First-principles data

| Compound | Symmetry | System | experiment | Theory | Remark | Calculated minimum direct energy gap [eV] |
|---|---|---|---|---|---|---|
| As4 Ca3 Cu2 Sn2 | No. 164 | - | - | hybrid DFT (HSE06) | doubtful | 0.439 |
| Ca1 Cl1 O1 | No. 12 | - | - | HSE06+D3 | - | 5.424 |
| Mg3TaN3 | Cmcm | - | - | DFT-LDA | doubtful: the gap is so narrow that the bands may be crossed or inverted | 0.022 |
| LiAuH2 | R-3m | +3% uniaxial strain along [0001] | - | DFT (PBEsol) | - | 0.423 |
| Zn5S3SeTe | R3m | - | - | AM05+U | - | 0.551 |
| As1 Ba1 Be1 H1 | No. 156 | - | - | DSH | - | 2.878 |
| Au1 Cl1 Cs3 I2 Rb1 | No. 6 | - | - | DD-r2SCANH | - | 5.442 |
| H1 I2 K1 | No. 15 | - | - | DD-RSH-CAM | - | 6.437 |
| ZnAl4P4S | R3m | on the lattice of ZnGa4P4S | - | hybrid DFT (HSE06) | - | 3.191 |
| Ba2 Be1 N2 | No. 139 | uniaxial strain ∥ [100]: -1.5% | - | DD-RSH-CAM+SOC | - | 2.082 |
| Cl1 Ga1 S1 | No. 160 | - | - | DSH | - | 4.982 |
| N4 Pt1 Si4 Zn1 | No. 132 | - | - | hybrid DFT (HSE06) | - | 2.475 |
| Al1 O3 Si1 | No. 162 | - | - | hybrid DFT (HSE06) | - | 7.214 |
| Ag1 Au1 Ca2 Te6 Y2 | No. 38 | (001)-plane biaxial strain: -2% | - | DFT (PBEsol) | - | 0.437 |
| Cd1 O6 Zn5 | No. 21 | lattice fixed to that of MgZn5O6 | - | BEEF-vdW | - | 0.668 |
| N4 Zr3 | No. 166 | (0001) plane strained biaxially by +1.6%, remaining dimensions unchanged | unstrained N4 Zr3 (cubic (c-N4 Zr3), I-43d): band gap = 1.6 eV | DFT-LDA | - | 0.908 |